First-principles data

| crystal | symmetry | functional | result |
|---|---|---|---|
| CoPdSb6 | No. 12 | r2SCAN+rVV10 | mean Bader charge (Co) -0.22 e; mean Bader charge (Pd) -0.54 e; mean Bader charge (Sb) 0.13 e |
| VMnCAs | P-3m1 | DFT-r2SCAN | mean Bader charge (V) 1.35 e; mean Bader charge (Mn) 1.06 e; mean Bader charge (C) -1.61 e; mean Bader charge (As) -0.80 e |
| pyrochlore Y2Ru2O7 | - | DFT-r2SCAN | mean Bader charge (Y) 2.27 e; mean Bader charge (Ru) 1.90 e; mean Bader charge (O) -1.19 e |
| CaHf2Pd9 | P4/mmm | DFT-r2SCAN | mean Bader charge (Ca) 1.32 e; mean Bader charge (Hf) 1.85 e; mean Bader charge (Pd) -0.56 e |
| La2AlVO6 | No. 14 | r2SCAN+U | mean Bader charge (La) 2.14 e; mean Bader charge (Al) 2.59 e; mean Bader charge (V) 1.93 e; mean Bader charge (O) -1.47 e |
| FeNb4S8 | No. 12 | r2SCAN+rVV10 | mean Bader charge (Fe) 1.06 e; mean Bader charge (Nb) 1.61 e; mean Bader charge (S) -0.94 e |
| La3Cd2As6 | No. 12 | DFT-r2SCAN | mean Bader charge (La) 1.63 e; mean Bader charge (Cd) 0.42 e; mean Bader charge (As) -0.96 e |
| C22H22Cl2CuN2O8S2 | No. 2 | r2SCAN+rVV10 | mean Bader charge (Cl) 3.30 e |
| Ca3Mn2Ge3O12 | I41/a | r2SCAN+U | mean Bader charge (Ca) 1.62 e; mean Bader charge (Mn) 1.90 e; mean Bader charge (Ge) 2.42 e; mean Bader charge (O) -1.33 e |
| HfTe3O8 | No. 206 | DFT-r2SCAN | mean Bader charge (Hf) 2.79 e; mean Bader charge (Te) 2.44 e; mean Bader charge (O) -1.26 e |
| Ba4Bi3InO12 | No. 229 | DFT-r2SCAN | mean Bader charge (Ba) 1.61 e; mean Bader charge (Bi) 2.36 e; mean Bader charge (In) 1.96 e; mean Bader charge (O) -1.29 e |
| C2H4CdCl2N4 | No. 14 | r2SCAN+rVV10 | mean Bader charge (Cd) 1.27 e; mean Bader charge (C) 1.79 e; mean Bader charge (N) -1.37 e; mean Bader charge (H) 0.49 e; mean Bader charge (Cl) -0.67 e |